Calculated properties

Calculations on iron cluster (n = 4) on a bare ZrN(100) substrate (lowest flat-lying form) with r²SCAN+rVV10 (remark: its magnetic state differs between methods) yield a shortest Fe-Fe internuclear distance in the cluster of 2.46 Å, a nearest-neighbor distance to a surface N atom of 2.02 Å, a Q_Bader of the cluster of -0.29 e, a net spin magnetization of the cluster by Hirshfeld partitioning of 13.2 Bohr magnetons and an energy to detach the cluster from the support with its shape held frozen (positive if bound) of 8.14 eV.
Calculations on iron cluster (n = 4) on a bare TaC(100) substrate (lowest flat-lying form) with r²SCAN+rVV10 yield a shortest Fe-Fe internuclear distance in the cluster of 2.43 Å, a nearest-neighbor distance to a surface C atom of 1.93 Å, a Q_Bader of the cluster of 0.56 e, a net spin magnetization of the cluster by Hirshfeld partitioning of 12.4 Bohr magnetons and an energy to detach the cluster from the support with its shape held frozen (positive if bound) of 9.38 eV.